DFT results

Ni2CuSn (#216), external pressure of 4.5 GPa by r2SCAN+rVV10 => N(E) within ~0.2 eV of EF 0.509 states/eV per atom, mean magnitude of the group velocity on the Fermi surface 6.668 10⁵ m/s
mercury(I) oxide (#224), external pressure of 2 GPa by WC (remark: doubtful) => N(E) within ~0.2 eV of EF 0.362 states/eV per atom
Ga2NP (#160), external pressure of 6 GPa by DFT-r2SCAN => N(E) within ~0.2 eV of EF 0.057 states/eV per atom
AuSn8Sb (#21), ε_biax = -1.5% in the (001) plane by DFT-PBEsol => N(E) within ~0.2 eV of EF 0.493 states/eV per atom, energy relative to the unstrained structure 2.630 meV per atom, mean in-plane stress σ∥ (positive = tensile) -0.970 GPa
FePtNi6 (P4/mmm) by DFT-PBEsol => N(E) within ~0.2 eV of EF 1.250 states/eV per atom, spin polarization near the Fermi level -61.55 %, largest single-site spin moment (m_max) 2.808 μ_B
TiS2 (P-3m1), -1.2% biaxial strain in the (0001) plane by DFT (LDA) => N(E) within ~0.2 eV of EF 0.226 states/eV per atom, mean magnitude of the group velocity on the Fermi surface 4.260 10⁵ m/s, energy relative to the unstrained structure 3.176 meV per atom, mean in-plane stress σ∥ (positive = tensile) -2.486 GPa
AgBi2Sb2 (P-3m1), at 2 GPa by DFT-PBEsol => N(E) within ~0.2 eV of EF 0.464 states/eV per atom
MoVN2 (P4/mmm), at 2.5 GPa by revPBE => N(E) within ~0.2 eV of EF 0.756 states/eV per atom
CdAs (#216) by DFT-PBE => N(E) within ~0.2 eV of EF 0.854 states/eV per atom, mean magnitude of the group velocity on the Fermi surface 5.411 10⁵ m/s, relative total energy (Pbca phase taken as zero) 262.8 meV per atom
TiTaN2 (#123), +3% biaxial strain parallel to (001), zero out-of-plane strain by DFT-PBEsol => N(E) within ~0.2 eV of EF 0.475 states/eV per atom, energy relative to the unstrained structure 41.78 meV per atom, mean in-plane stress σ∥ (positive = tensile) 21.09 GPa
molybdenum ditelluride, sheet, uniaxially strained in-plane by +0.75%, normal to a shortest lattice vector by DFT-PBE => N(E) within ~0.2 eV of EF 0.243 states/eV per atom, energy relative to the unstrained structure 0.423 meV per atom, σ2D (uniaxial, tensile positive) 0.372 N/m
HfVN2 (#123) by DFT-PBE (remark: not the ground state) => N(E) within ~0.2 eV of EF 0.699 states/eV per atom, mean magnitude of the group velocity on the Fermi surface 3.637 10⁵ m/s, spin polarization near the Fermi level 49.65 %, largest single-site spin moment (m_max) 1.350 μ_B
ZrNb2N3 (#139) by DFT (LDA) => N(E) within ~0.2 eV of EF 0.386 states/eV per atom
Ir2Pd (I4/mmm), -0.8% biaxial strain in the (001) plane by DFT-PBEsol => N(E) within ~0.2 eV of EF 1.248 states/eV per atom, mean magnitude of the group velocity on the Fermi surface 4.138 10⁵ m/s, energy relative to the unstrained structure 2.809 meV per atom, mean in-plane stress σ∥ (positive = tensile) -3.956 GPa
FeCoPd2 (#225) by BLYP => N(E) within ~0.2 eV of EF 1.521 states/eV per atom, mean magnitude of the group velocity on the Fermi surface 2.214 10⁵ m/s, spin polarization near the Fermi level -86.36 %, largest single-site spin moment (m_max) 3.105 μ_B
WMo2 (#164), ε_biax = +3.6% in the (0001) plane by DFT-r2SCAN => N(E) within ~0.2 eV of EF 0.533 states/eV per atom, mean magnitude of the group velocity on the Fermi surface 7.271 10⁵ m/s, energy relative to the unstrained structure 57.71 meV per atom, mean in-plane stress σ∥ (positive = tensile) 15.51 GPa
PdCoPt3Ni3 (#115) by DFT-r2SCAN => N(E) within ~0.2 eV of EF 0.886 states/eV per atom, spin polarization near the Fermi level -64.86 %, largest single-site spin moment (m_max) 2.189 μ_B
Ag2AuSn (#225), at the lattice parameters of Ag2NiSn by DFT-PBE => N(E) within ~0.2 eV of EF 0.248 states/eV per atom, mean magnitude of the group velocity on the Fermi surface 11.59 10⁵ m/s
Tl2OsCl3Br3 (#42) by DFT-PBEsol => N(E) within ~0.2 eV of EF 0.494 states/eV per atom, spin polarization near the Fermi level -94.22 %, largest single-site spin moment (m_max) 1.245 μ_B
cubic barium metaplumbate by DFT (LDA) (remark: doubtful) => N(E) within ~0.2 eV of EF 0.102 states/eV per atom
MgAl2CGe (P3m1), at 6 GPa by DFT-PBEsol => N(E) within ~0.2 eV of EF 0.194 states/eV per atom
hexagonal nickel antimonide by DFT-PBE => N(E) within ~0.2 eV of EF 0.514 states/eV per atom, mean magnitude of the group velocity on the Fermi surface 6.567 10⁵ m/s
NbSiC2 (#156), at the lattice parameters of TiSiC2 by DFT-r2SCAN => N(E) within ~0.2 eV of EF 0.168 states/eV per atom
CrB-type ZrPt by DFT-PBEsol => N(E) within ~0.2 eV of EF 0.440 states/eV per atom, mean magnitude of the group velocity on the Fermi surface 4.326 10⁵ m/s, direction-averaged ωp 3.784 eV, ρ × λ (directional average) 18.42 10⁻¹⁶ Ω m²
Pt3Zn3AlSi (#38) by DFT-PBE => N(E) within ~0.2 eV of EF 0.279 states/eV per atom
ZrPtSe2Te2 (#10) by DFT-PBEsol => N(E) within ~0.2 eV of EF 0.327 states/eV per atom
ScVGe4 (#22), ε_biax = +1% in the (010) plane by DFT-PBE => N(E) within ~0.2 eV of EF 0.468 states/eV per atom, energy relative to the unstrained structure 2.718 meV per atom, mean in-plane stress σ∥ (positive = tensile) 2.759 GPa
ZrSnTe4, sheet, -2% biaxial strain in its plane by DFT-PBE (remark: doubtful) => N(E) within ~0.2 eV of EF 0.348 states/eV per atom
Ga4N2PAs (#156) by DFT (LDA) => N(E) within ~0.2 eV of EF 0.068 states/eV per atom
In2Al (I4/mmm) by optB88-vdW => N(E) within ~0.2 eV of EF 0.472 states/eV per atom
PbSc2SnO6 (#123) by DFT-r2SCAN => N(E) within ~0.2 eV of EF 0.482 states/eV per atom
K2AuGaH6 (#225), external pressure of 3 GPa by DFT-PBE => N(E) within ~0.2 eV of EF 0.126 states/eV per atom